DFT results

SrIn4Sn in P6/mmm; DFT (r2SCAN); electron occupation of the 5s subshell per indium atom: 1.3; barycentre of the filled part of the In 5s band referenced to the Fermi energy: -5.13 eV; electron occupation of the 5p subshell per indium atom: 2.1; barycentre of the filled part of the In 5p band referenced to the Fermi energy: -2.92 eV; electron occupation of the 5s subshell per tin atom: 1.6; barycentre of the filled part of the Sn 5s band referenced to the Fermi energy: -6.36 eV